First-principles data

DFT-r2SCAN predicts that Ga1 Ir1 Pd1 Sn1 Sr1 (space group P4/nmm) has a size of the Sr NMR quadrupolar coupling CQ of 0.347 MHz, a highest nuclear quadrupole resonance frequency of strontium of 0.058 MHz, a principal EFG component Vzz at the Ir site of 22.0 ×10²¹ V/m² and an EFG asymmetry parameter η at the Ir site of 0.00.
HSE06 + SOC gives N2 Se1 Zr2 (space group P6₃/mmc) a thermopower S (undoped, T = 600 K) of -215 μV K⁻¹ and a thermopower S (undoped, T = 900 K) of -186 μV K⁻¹.